Simulation summary

| Crystal | System | Functional | Remark | Result |
|---|---|---|---|---|
| Mg_5 on clean ZrN(100) | most stable flat-lying geometry | r²SCAN+rVV10 | - | shortest intracluster Mg–Mg distance 3.14 angstrom; d_min to surface N 2.20 angstrom; net spin magnetisation of the cluster by Hirshfeld partitioning 0.4 Bohr magnetons; cluster adhesion energy referenced to the unrelaxed gas-phase cluster in its supported shape (positive means bound) 7.80 eV |
| a 3-atom Mg cluster on bare Si(100), with buckled dimers (p(2×2)) | lowest heaped or upright form | r²SCAN+rVV10 | the heaped form may be barely stable, or a saddle | shortest intracluster Mg–Mg distance 3.08 angstrom; d_min to surface Si 2.62 angstrom; net spin magnetisation of the cluster by Hirshfeld partitioning 0.5 Bohr magnetons; cluster adhesion energy referenced to the unrelaxed gas-phase cluster in its supported shape (positive means bound) 4.44 eV |
| Mg_4 adsorbed on pristine β-Si3N4(0001) | lowest-energy 3D or upright configuration | r²SCAN+rVV10 | an atom lies within the surface; the surface is metastable, as it has a lower form | shortest intracluster Mg–Mg distance 3.08 angstrom; d_min to surface N 2.04 angstrom; net spin magnetisation of the cluster by Hirshfeld partitioning 0.0 Bohr magnetons; cluster adhesion energy referenced to the unrelaxed gas-phase cluster in its supported shape (positive means bound) 9.97 eV |
| Mg_4 cluster on the clean wurtzite ZnO(10-10) surface | lowest-energy 3D or upright configuration | r²SCAN+rVV10 | - | shortest intracluster Mg–Mg distance 2.83 angstrom; d_min to surface O 1.92 angstrom; net spin magnetisation of the cluster by Hirshfeld partitioning 0.4 Bohr magnetons; cluster adhesion energy referenced to the unrelaxed gas-phase cluster in its supported shape (positive means bound) 6.74 eV |
| Mg_4 supported on single-layer h-BN | lowest-energy 3D or upright configuration | r²SCAN+rVV10 | - | shortest intracluster Mg–Mg distance 3.05 angstrom; d_min to surface N 3.79 angstrom; Bader charge transfer from the cluster to the support (positive when the cluster loses electrons) 0.13 e; net spin magnetisation of the cluster by Hirshfeld partitioning 0.0 Bohr magnetons; cluster adhesion energy referenced to the unrelaxed gas-phase cluster in its supported shape (positive means bound) 0.39 eV |